{"compound": "zinc-blende CdSe", "space_group": "F-43m", "system": "Pb-for-Cd substitution (Pb(Cd)), 1/16 substitution", "method": "GAM", "remark": "doubtful: it includes the strain energy of another functional's geometry", "substitution energy [eV]": 0.54}
{"compound": "Ga7P3As4", "space_group": "R3", "system": "Se-for-As substitution (Se(As)) (site 2 of 2), 1/8 substitution", "method": "HSE06", "remark": "doubtful: it includes the strain energy of another functional's geometry", "substitution energy [eV]": 0.98}
{"compound": "ordered CsMg0.5Cd0.5P", "space_group": "P-4m2", "system": "Sb-for-Cd substitution (Sb(Cd)), 1/8 substitution", "method": "HSE06", "substitution energy [eV]": 2.41}
{"compound": "Sr2PdGa10", "space_group": "I4/mmm", "system": "Ba-for-Sr substitution (Ba(Sr)), 1/4 substitution", "method": "LDA", "remark": "doubtful: it includes the strain energy of another functional's geometry", "substitution energy [eV]": -0.11}
{"compound": "α′-Ag3In", "system": "Bi-for-In substitution (Bi(In)), 1/8 substitution", "method": "HSE06", "remark": "doubtful", "substitution energy [eV]": 0.48}
{"compound": "YRuP", "space_group": "P-62m", "system": "Au-for-Ru substitution (Au(Ru)), 1/9 substitution", "method": "LDA", "remark": "doubtful: it includes the strain energy of another functional's geometry", "substitution energy [eV]": 0.76}
{"compound": "TaIrSi", "space_group": "Pnma", "system": "V substituting for Ta, 1 in 8", "method": "TM", "remark": "doubtful: it includes the strain energy of another functional's geometry", "substitution energy [eV]": 0.58}
{"compound": "BaLa5Sb6", "space_group": "C2/m", "system": "Zr-for-La substitution (Zr(La)) (site 3 of 3), 1/15 substitution", "method": "SevenNet-0 (machine-learned potential)", "substitution energy [eV]": 1.46}
{"compound": "Hf3TaS7Se", "space_group": "P3m1", "system": "Br-for-S substitution (Br(S)) (site 4 of 7), 1/28 substitution", "method": "rVV10", "substitution energy [eV]": -0.41}
{"compound": "Ti5Al2CN2", "space_group": "R-3m", "system": "Pb-for-Ti substitution (Pb(Ti)) (next to 6 N), 1/20 substitution", "method": "vdW-DF2", "remark": "doubtful: it includes the strain energy of another functional's geometry", "substitution energy [eV]": 8.96}
{"compound": "In7P2As2Sb3", "space_group": "I-4m2", "system": "S-for-Sb substitution (S(Sb)) (site 1 of 2), 1/6 substitution", "method": "r2SCAN", "substitution energy [eV]": -0.24}
{"compound": "Nb4Rh5As5", "space_group": "I-4", "system": "Se-for-As substitution (Se(As)) (8-fold site), 1/15 substitution", "method": "r2SCAN", "substitution energy [eV]": 0.51}
{"compound": "LaCuIn", "space_group": "P31m", "system": "Sn-for-In substitution (Sn(In)), 1/9 substitution", "method": "PBEsol", "substitution energy [eV]": -0.40}
{"compound": "Na2MnTiS4", "space_group": "P2/m", "system": "Ag substituting for Mn, 1 in 4", "method": "r2SCAN", "substitution energy [eV]": 2.65}
{"compound": "Y5PtSe4", "space_group": "Fmmm", "system": "S-for-Se substitution (S(Se)) (site 1 of 2), 1/12 substitution", "method": "r2SCAN", "substitution energy [eV]": -0.41}
{"compound": "TaNbMo2S8", "space_group": "Pmm2", "system": "Fe substituting for Nb, 1 in 4", "method": "rVV10", "substitution energy [eV]": 1.51}